revTPSS run on Sb1 Ti6 Zn1 (P-6m2, no. 187), pressure: 7.5 GPa finished: density of states within about 0.2 eV of the Fermi level = 0.793 states/eV per atom
DFT (PBEsol) run on Al5InAs3P3 (P1), +2.4% uniaxial strain along [100] finished: lattice constant a = 7.063 Å, lattice constant b = 6.866 Å, lattice constant c = 6.919 Å, density = 3.468 g/cm³, mean distance to the nearest neighbour = 2.412 Å, shortest distance from In to its first shell of neighbours = 2.533 Å